{"compound": "amorphous SiO2 with a free OH density of 1.4 nm⁻²", "system": "etch step (*O)3Si(OH) + HF(g) → (*O)2SiF(OH) + *OH (HF breaking the Si-O back bond, with a neighbouring group of the surface as the proton's relay), Si site, reactant r(Si-O) = 1.62, 1.64, 1.64, 1.66 Å, rupture of the 1.64 Å bond, A_cell = 1.45 nm²", "method": "rev-vdW-DF2//r²SCAN+rVV10", "remark": "not checked against measurements; one patch of a glass that a learned potential made; one site of one small amorphous model; other bonds change too; the surface is metastable, as it has a lower form", "reaction energy (from the separated reactants to the product) [eV]": -0.85}
{"compound": "a-HfO2 terminated by OH at an areal density of 6.7 nm⁻²", "system": "band of the O-H stretch of hydrogen-bonded OH bonded to two Hf (the lower in wavenumber of 2 such; one mode per cell) at the reacting site after the step O-HfCl3* + H2O → O-HfCl2(OH)* + HCl (earlier: HfCl4 binds at O-H and loses Cl as HCl), cell area 1.2 nm²", "method": "r²SCAN+rVV10", "remark": "not checked against measurements; one small patch, and a learned potential made the glass; the product may have lower forms", "infrared intensity (per cell, field normal to the surface) [km/mol]": 290}